DFT results

ordered BeSn0.5Ge0.5SbAs [C2, #5]; PET-OMAD-S (machine-learned potential); atomic volume 23.5 Å^3/atom
Ga4SiO4 [I-4, #82]; DFT-PBEsol; ΘD (elastic) 372.0 K
infinite-layer LaNiO2; DFT-PBEsol; atomic volume 12.6 Å^3/atom
ordered CdS0.25Se0.75 [Pm, #6]; HLE17; theoretical minimum direct band gap 1.618 eV
Ru2Cu [P63/mmc, #194]; DFT-PBEsol; ρ(300 K) 19.0 uOhm cm
PdPtCl6 [R-3]; r²SCAN+rVV10+SOC; enthalpy of formation -0.60 eV/atom
La2AgSi [Fm-3m, #225]; DFT-r2SCAN; enthalpy of formation -0.48 eV/atom
MgCdZn2Te3S [Cm]; DFT-PBEsol (remark: doubtful); static relative permittivity 10.6
CoAuBi3 [P21/m], +2% biaxial strain in the (001) plane; rev-vdW-DF2; N(E) within ~0.2 eV of EF 0.623 states/eV per atom
CsAgPbF6 [P312, #149]; r²SCAN+rVV10; conduction-band effective mass 0.96 m0
Hf4GeSn3 [P-43m], on the lattice of Pb4GeSn3; DFT-PBEsol (remark: doubtful: the gap is so narrow that the bands may be crossed or inverted); theoretical bandgap energy 0.06 eV
MoAg3 [Pmmm]; DFT-HSE06; atomic volume 17.0 Å^3/atom
WMoRu3Ag3 [Amm2]; PET-OMAD-S (machine-learned potential); atomic volume 15.0 Å^3/atom
VW2MoSi8 [Pmmm, #47]; DFT-HSE06; theoretical bandgap energy 0.00 eV
AgAl4 [R-3m]; r²SCAN+SOC; theoretical bandgap energy 0.00 eV
ScSH [P-6m2, #187]; PBE0; atomic volume 12.3 Å^3/atom